Simulation summary

SiGe (#51), ε_biax = -1% in the (100) plane by DFT (PBEsol) => lowest q = 0 optical phonon frequency ν_opt (minus sign if imaginary) 90.12 1/cm
Be2Cd3S4Te (#119) by DFT (PBEsol) => lowest q = 0 optical phonon frequency ν_opt (minus sign if imaginary) 21.37 1/cm
YSc2AlN4 (#160) by PET-OMAD-S (machine-learned potential) => lowest q = 0 optical phonon frequency ν_opt (minus sign if imaginary) 118.4 1/cm
Pd2Ni2GeSi3 (#6) by MACE-MPA-0 (machine-learned potential) => lowest q = 0 optical phonon frequency ν_opt (minus sign if imaginary) 104.5 1/cm
hexagonal lithium antimonide (#194), pressure: 1.5 GPa by DFT (PBEsol) => lowest q = 0 optical phonon frequency ν_opt (minus sign if imaginary) 56.27 1/cm, mean electronic dielectric constant ε_∞ 8.333
Cd2SSe (#115), -2% strain applied along the [100] axis by DFT (PBE) => lowest q = 0 optical phonon frequency ν_opt (minus sign if imaginary) 45.97 1/cm
LaOs3Si2 (#191) by PET-OMat-S (machine-learned potential) => lowest q = 0 optical phonon frequency ν_opt (minus sign if imaginary) -55.11 1/cm
full-Heusler MnFe2Si by SevenNet-l3i5 (machine-learned potential) => lowest q = 0 optical phonon frequency ν_opt (minus sign if imaginary) 158.3 1/cm
ScCu2 (I4/mmm), +1.6% biaxial strain in the (001) plane, other dimensions held by PET-MAD-S 1.6 (machine-learned potential) => lowest q = 0 optical phonon frequency ν_opt (minus sign if imaginary) 146.0 1/cm
Co2Al3 (#166) by EAM (force field) (remark: doubtful: it relaxed to a cell whose proportions differ from the given one's by over 8%) => lowest q = 0 optical phonon frequency ν_opt (minus sign if imaginary) 70.97 1/cm
cubic rubidium fluorosilicate by r2SCAN meta-GGA => lowest q = 0 optical phonon frequency ν_opt (minus sign if imaginary) 84.46 1/cm, mean electronic dielectric constant ε_∞ 1.885, long-wavelength refractive index n_∞ averaged over polarisation directions 1.373, birefringence n_∥ − n_⊥ relative to the optic axis 0.000; vs observed: refractive index 1.3534 (at 589 nm)
Cd4Se3Te (#156), ε = +3% along [0001], all other strain components zero by bond-order (force field) => lowest q = 0 optical phonon frequency ν_opt (minus sign if imaginary) 37.33 1/cm
BTO (#38), ε_biax = +1% in the (001) plane by DFT (PBE) => lowest q = 0 optical phonon frequency ν_opt (minus sign if imaginary) -143.6 1/cm, mean electronic dielectric constant ε_∞ 5.530, long-wavelength refractive index n_∞ averaged over polarisation directions 2.352; vs observed: unstrained BaTiO3 (P4mm): electronic permittivity 5.8 (from n squared); unstrained BaTiO3 (orthorhombic, Amm2): refractive index 2.395 (at 589 nm, least principal value)
TlGaSeTe (#99) by MACE-MPA-0 (machine-learned potential) => lowest q = 0 optical phonon frequency ν_opt (minus sign if imaginary) -52.66 1/cm
Pb5CdTe6 (#12), +1.5% strain applied along the [010] axis by DFT (PBE) => lowest q = 0 optical phonon frequency ν_opt (minus sign if imaginary) 25.80 1/cm
Si2GeSn (#160) by GFN1-xTB (tight binding) => lowest q = 0 optical phonon frequency ν_opt (minus sign if imaginary) 41.59 1/cm
ScCu2GaO4 (#164) by MACE-MPA-0 (machine-learned potential) => lowest q = 0 optical phonon frequency ν_opt (minus sign if imaginary) 51.15 1/cm
Ba2SnZrO6 (P4/mmm) by DFT (PBEsol) => lowest q = 0 optical phonon frequency ν_opt (minus sign if imaginary) 83.44 1/cm, mean electronic dielectric constant ε_∞ 4.769, long-wavelength refractive index n_∞ averaged over polarisation directions 2.184, birefringence n_∥ − n_⊥ relative to the optic axis 0.006
Rb2PdTe2 (#71) by PET-OMat-S (machine-learned potential) => lowest q = 0 optical phonon frequency ν_opt (minus sign if imaginary) 44.89 1/cm
KScO2 (#166), ε = +3% along [1-100], all other strain components zero by PET-MAD-S 1.6 (machine-learned potential) => lowest q = 0 optical phonon frequency ν_opt (minus sign if imaginary) 112.9 1/cm
K2NaWF6 (#225) by PET-OMat-S (machine-learned potential) => lowest q = 0 optical phonon frequency ν_opt (minus sign if imaginary) -79.99 1/cm
SnSe, sheet, +2% biaxial strain in its plane by DFT-LDA => lowest q = 0 optical phonon frequency ν_opt (minus sign if imaginary) 50.04 1/cm
beta-indium monoselenide by PBE+D3(BJ) => lowest q = 0 optical phonon frequency ν_opt (minus sign if imaginary) 10.51 1/cm
wurtzite cadmium selenide by WC => lowest q = 0 optical phonon frequency ν_opt (minus sign if imaginary) 29.44 1/cm
InBNSb (#187) by vdW-DF-cx => lowest q = 0 optical phonon frequency ν_opt (minus sign if imaginary) -196.4 1/cm
MgPbO2 (#99) by SevenNet-0+D3(BJ) (machine-learned potential) => lowest q = 0 optical phonon frequency ν_opt (minus sign if imaginary) 155.3 1/cm
La2PdCuSi4 (#38) by PET-OMat-S (machine-learned potential) => lowest q = 0 optical phonon frequency ν_opt (minus sign if imaginary) 50.67 1/cm
TaNS (P21/c) by DFT-LDA => lowest q = 0 optical phonon frequency ν_opt (minus sign if imaginary) 124.1 1/cm
WMoS4 (#187) by PBE+D3(BJ) => lowest q = 0 optical phonon frequency ν_opt (minus sign if imaginary) 33.86 1/cm, mean electronic dielectric constant ε_∞ 12.18, long-wavelength refractive index n_∞ averaged over polarisation directions 3.489
BiSbTe3, sheet, +4.5% biaxial strain in its plane by DFT (PBE) => lowest q = 0 optical phonon frequency ν_opt (minus sign if imaginary) 40.71 1/cm
MgZnO2 (#156) by DFT (PBE) => lowest q = 0 optical phonon frequency ν_opt (minus sign if imaginary) 129.5 1/cm, mean electronic dielectric constant ε_∞ 3.767, long-wavelength refractive index n_∞ averaged over polarisation directions 1.941
VAlB4 (Pmmm), on the lattice of TaAlB4 by DFT (PBE) => lowest q = 0 optical phonon frequency ν_opt (minus sign if imaginary) 167.6 1/cm